{"formula": "RhAl", "sg": "Pm-3m", "case": "randomly placed Ni atoms on Rh sites, 2.8 per 100 lattice sites, or 6% of the Rh sites", "xc": "DFT-PBEsol", "shortest distance from Ni to the nearest Ni [Å]": 3.04, "shortest distance from Ni to the nearest Rh [Å]": 2.94, "shortest distance from Ni to the nearest Al [Å]": 2.51, "shortest distance from Rh to the nearest Rh [Å]": 2.95, "shortest distance from Rh to the nearest Al [Å]": 2.55, "shortest distance from Al to the nearest Al [Å]": 2.87}